First-principles data

compound & space group & system & method & result \\
\hline
Ca1 Hg1 O2 & R-3m, #166 & temperature: 300, grain: 20 & r2SCAN meta-GGA & largest principal value of the r2SCAN BTE lattice thermal conductivity tensor at 300 K 19.51 W/m-K; average LTC at 300 K excluding isotope scattering, from r2SCAN Boltzmann transport calculations 16.02 W/m-K; 4ph scattering rate Γ_4ph normalised by the total rate for heat-carrying modes at 300 K (BTE with r2SCAN force constants) 8.1 %; r2SCAN BTE mean free path Λ50 at 50% thermal conductivity accumulation at 300 K 44.2 nm; κL along a at 300 K (BTE, r2SCAN) 13.90 W/m-K; r2SCAN lattice thermal conductivity κL in the b direction at 300 K from the phonon Boltzmann equation 13.90 W/m-K \\
layered perovskite La2Ti2O7 & P21, #4 & - & r2SCAN meta-GGA & largest principal value of the r2SCAN BTE lattice thermal conductivity tensor at 300 K 2.36 W/m-K \\